Calculated properties

* (101)-oriented alpha-cristobalite SiO<sub>2</sub> with 4.9 Q3 Si-OH surface sites per nm², band of the torsion of OH bonded to Zr (one mode per cell) at the reacting site before the step Zr-O-H* + Hf(NMe2)4 → Zr-O-Hf(NMe2)3* + HNMe2 (earlier: ZrCl4 binds at O-H and loses Cl as HCl, then H2O replaces the grafted group's Cl with OH, releasing HCl (three times)), simulation cell of 1.6 nm²: PBEsol (remark: not checked against measurements; less sure, as it couples to atoms that were held) I<sub>IR</sub> per cell (E ⊥ surface) 9.6 km/mol